Computed values

crystal & space group & system & method & remark & result \\
\hline
β-Si$_3$N$_4$(0001) with 6.0 OH/nm² and 6.0 NH/nm² & - & (1-ethyl-1,4-cyclohexadiene)(ethylbenzene)ruthenium adsorbed, 1.50 nm² cell & ωB97M-V//r²SCAN+rVV10 & not checked against measurements; the slab has a lower form & molecular adsorption energy (negative if bound) -1.02 eV \\
the reaction cyclo[C(CH)CCHCHCH]* → cyclo[CCCHCHCH]* + CH* on Al/Sc-terminated Al3Sc(111) & - & - & r²SCAN+rVV10//rev-vdW-DF2 & the same calculation in rev-vdW-DF2 missed its lab check & activation energy (E$_a$) relative to the adsorbed reactant state 1.21 eV \\
amorphous Al$_2$O$_3$ with 7.2 F atoms/nm² & - & surface Al atom (bonded to F and 3 O; 1.6 Å below the adsorbate-free surface's top heavy atom) beside intact adsorbed HCl, coverage 0.90 per nm² & r²SCAN on r²SCAN+rVV10 geometries & one small patch, and a learned potential made the glass; the surface is metastable, as it has a lower form; a bond of the surface opens & ground-state Bader charge of Al 2.49 e; Bader charge on core-ionised Al, counting the hole's positive charge 2.96 e \\
gas-phase dissociative electron attachment e⁻ + Hmmp → CH3OCHC(CH3)2OH⁻ + H & - & parent molecule: 1-methoxy-2-methyl-2-propanol & CCSD(T)//ωB97X-D3(BJ) & not checked against measurements & thermochemical threshold at 0 K 3.69 eV \\
HfO$_2$ in the tetragonal P42/nmc structure with In replacing 6.25% of the cations, charge-balanced by vacancies on 1.56% of the O sites & - & stress-free, one quasi-random Hf30In2O63 cell & LDA & the same calculation in r2SCAN+rVV10 missed its lab check; the tetragonal cell is distorted, and is tetragonal only on average & ⟨ε^S⟩, static relative permittivity 30.1; smallest eigenvalue of the static ε$_r$ tensor at zero strain change 20.5; second-largest principal static permittivity at constant strain 33.0; largest eigenvalue of the static dielectric tensor at fixed strain 36.9 \\
polar o-Hf$_{0.5}$Zr$_{0.5}$O$_2$ with 6.25% of the cations replaced by Ti & - & (111) film at +2% biaxial strain, one quasi-random Hf15Zr15Ti2O64 cell, uniform polarization reversal through the tetragonal structure & LDA & the same calculation in r2SCAN+rVV10 missed its lab check; real films switch at far lower fields & intrinsic coercive field from the maximum slope of the switching path, forward 10.8 MV/cm; intrinsic coercive field for backward switching, from the steepest slope of the energy path 10.7 MV/cm \\
TiO$_2$ (anatase, 8 f.u.) with 2 of the Ti sites occupied by Al and 1 of the O sites vacant & - & lowest arrangement found, (001) film at -2% biaxial strain, space group P1, the ideal anatase cell's axes a ≤ b & LDA & the same calculation in PBEsol on the r2SCAN+rVV10 structure missed its lab check; the anatase cell is partly reconstructed; functionals give different forms of the anatase cell & ε$_∞$,aa 5.99; b-axis optical permittivity 6.07; electronic (ion-clamped) permittivity along c 5.94 \\
L1₂-ordered Pt$_3$Ag & - & - & PBEsol + Boltzmann transport with electron-phonon scattering & the same calculation in r2SCAN missed its lab check on Hall coefficients for a constant mean free path & ordinary Hall coefficient for ω$_{cτ}$ ≪ 1 at 295 K (R$_H$ < 0 for electrons) -1.34 ×10⁻¹⁰ m³/C; Hall mobility limited by electron-phonon scattering at T = 295 K 18 cm²/(V s) \\
hydrogenated silicon-rich silicon nitride (SRN, a-SiN:H, H atomic fraction 13%) represented by Si$_{52}$N$_{56}$H$_{16}$ & - & reaction Si-N + H2O → Si-OH + H-N of one molecule with one Si-N bond, at one 1.73 Å bond picked as typical, with the attacked Si bonded to 1 H, 2 N and 1 Si, and the leaving N to 3 Si at angles of 108° and 127° to the bond & PBE0-D3(BJ) on r²SCAN+rVV10 geometries & the glass is a bond-switching model; the attacked bond doesn't fully break & calculated Γ-point band gap of the cell at the transition state 3.88 eV; calculated supercell band gap at Γ in the product state 3.84 eV \\
[Sb(C$_3$H$_2$O$_4$)(OH)(H$_2$O)] in aqueous solution & - & seesaw, singlet, ligand bound by 2 carboxyl O; ligand, in any protonation state: malonate & ωB97M-V/SMD//B3LYP-D4 with no outer waters & - & partial charge on Sb from IAO population analysis 1.69 e; intrinsic atomic orbital charge on the malonate ligand -1.32 e; IAO charge on the water ligand 0.14 e; hydroxide ligand IAO charge -0.51 e; highest IAO charge on any H atom 0.433 e \\
RbAu$_4$In$_2$ & I4/mcm & r2SCAN structure & r²SCAN + SOC + Boltzmann transport with a constant mean free path & the same calculation in r2SCAN missed its lab check; the mean Hall coefficient's sign depends on the scattering that is assumed; so anisotropic that a polycrystal's value can lie far from the mean & ordinary Hall coefficient for B ∥ a and ω$_{cτ}$ ≪ 1 at 295 K (R$_H$ < 0 for electrons) -6.18 ×10⁻¹⁰ m³/C; normal Hall coefficient at 295 K in a weak magnetic field parallel to c (negative for n-type conduction) -5.66 ×10⁻¹⁰ m³/C; directionally averaged low-field Hall coefficient R$_0$ at T = 295 K -6.01 ×10⁻¹⁰ m³/C \\
Σ25 (430)[001] symmetric tilt grain boundary in fcc Ag & - & - & r²SCAN & - & nearest-neighbor Ag-Ag distance (shortest) 2.64 Å \\